DFT results

SrTiO3 (space group P63/mmc), neutral Sr vacancy (9-fold site), 30-atom cell; PBEsol; average outward displacement of the defect's nearest neighbors 0.022 Å; maximum atomic displacement in the host lattice 0.169 Å
Zr3Si3N8 (space group R3), neutral point defect Va_N (next to 1 Si), 28-site supercell; PBEsol; average outward displacement of the defect's nearest neighbors -0.093 Å; maximum atomic displacement in the host lattice 0.534 Å
In5GaAs6 (space group Amm2), neutral point defect Va_In (next to 6 As), 24-site supercell; PBEsol; average outward displacement of the defect's nearest neighbors -0.038 Å; maximum atomic displacement in the host lattice 1.028 Å
ScGe2NbO8 (space group I-4), neutral point defect Nb_Ge (site 1 of 2), 24-site supercell; PBEsol; average outward displacement of the defect's nearest neighbors 0.095 Å; maximum atomic displacement in the host lattice 0.188 Å
MoVS3Se (space group P3m1), neutral point defect Va_Se, 24-site supercell; PBE+D3(BJ); average outward displacement of the defect's nearest neighbors -0.038 Å; maximum atomic displacement in the host lattice 0.047 Å
Sc3InAlN5 (space group Imm2), neutral point defect Va_Sc (site 3 of 3), 30-site supercell; PBE; average outward displacement of the defect's nearest neighbors 0.135 Å; maximum atomic displacement in the host lattice 0.319 Å
SnSi3 (space group R3m), neutral point defect Va_Si (next to 3 Si and 1 Sn), 28-site supercell; PBEsol; average outward displacement of the defect's nearest neighbors -0.456 Å; maximum atomic displacement in the host lattice 2.056 Å
Ni4CuAl5 (space group P4/m), neutral Ni vacancy, 30-atom cell; r²SCAN; average outward displacement of the defect's nearest neighbors -0.053 Å; maximum atomic displacement in the host lattice 0.070 Å
ZnGa6SiN8 (space group P-42m), neutral point defect Va_N (next to 3 Ga and 1 Si), 32-site supercell; PBEsol; average outward displacement of the defect's nearest neighbors -0.050 Å; maximum atomic displacement in the host lattice 0.198 Å
rock-salt TlCl (space group Fm-3m), neutral Cl vacancy, 32-atom cell; PBEsol (remark: doubtful: the k-mesh, or the interpolation on it, may be too coarse); average outward displacement of the defect's nearest neighbors 0.039 Å; maximum atomic displacement in the host lattice 0.043 Å
ZnSnN2 (space group R3m), neutral Zn vacancy, 28-atom cell; r²SCAN; average outward displacement of the defect's nearest neighbors 0.183 Å; maximum atomic displacement in the host lattice 0.225 Å
Nb5Se4 (space group I4/m), neutral point defect Va_Nb (12-fold site), 27-site supercell; PBEsol; average outward displacement of the defect's nearest neighbors -0.011 Å; maximum atomic displacement in the host lattice 0.082 Å